{"formula": "fluorite-type BaF2", "case": "(111) facet, 7.2 Å film", "xc": "GGA-PBEsol", "remark": "doubtful: it includes the strain energy of another functional's geometry", "surface formation energy [J m⁻²]": 0.3, "experimental value": "surface energy = 0.28 J/m² ((111) face, extrapolated to 0 K, cleavage or contact angle)"}
{"formula": "BiBaLi", "sg": "P-62m", "case": "(10-10) facet, 14.5 Å film", "xc": "revTPSS", "remark": "doubtful: it includes the strain energy of another functional's geometry", "surface formation energy [J m⁻²]": 0.6}
{"formula": "B2 KI", "case": "(110) facet, 12.3 Å film", "xc": "PBE+D4", "remark": "doubtful: it includes the strain energy of another functional's geometry", "surface formation energy [J m⁻²]": 0.2, "experimental value": "KI (Fm-3m): surface energy = 0.139 J/m² ((001) face, extrapolated to 0 K, cleavage or contact angle)"}
{"formula": "NbPS", "sg": "Immm", "case": "(001) surface, 11.9 Å film", "xc": "PET-OMat-S (machine-learned potential)", "surface formation energy [J m⁻²]": 1.4}
{"formula": "mitrofanovite Pt3Te4", "case": "(10-11) facet, 6.9 Å film", "xc": "GGA-PBE", "surface formation energy [J m⁻²]": 0.6}
{"formula": "TaNSe", "sg": "P21/c", "case": "(010) surface, 11.5 Å film", "xc": "LDA", "surface formation energy [J m⁻²]": 1.1}
{"formula": "GaInAlPSb2", "sg": "C2221", "case": "(110) facet, 11.5 Å film", "xc": "PET-OMAD-S (machine-learned potential)", "surface formation energy [J m⁻²]": 0.6}
{"formula": "ScAgS2", "sg": "R3m", "case": "(11-20) facet, 7.5 Å film", "xc": "GGA-PBE", "surface formation energy [J m⁻²]": 0.4}
{"formula": "β-PtI2", "case": "(010) facet, 12.8 Å film", "xc": "GGA-PBE", "remark": "doubtful: it includes the strain energy of another functional's geometry", "surface formation energy [J m⁻²]": 0.4}
{"formula": "GeSiO4", "sg": "P-421m", "case": "(001) surface, 11.1 Å film", "xc": "SevenNet-0+D3(BJ) (machine-learned potential)", "surface formation energy [J m⁻²]": 2.7}
{"formula": "Al6Ni", "sg": "R-3m", "case": "(11-20) facet, 4.2 Å film", "xc": "r²SCAN", "remark": "doubtful: it includes the strain energy of another functional's geometry", "surface formation energy [J m⁻²]": 1.3}
{"formula": "Sn2CuPt", "sg": "P-3m1", "case": "(10-10) facet, 14.2 Å film", "xc": "GGA-PBEsol", "remark": "doubtful: it includes the strain energy of another functional's geometry", "surface formation energy [J m⁻²]": 1.0}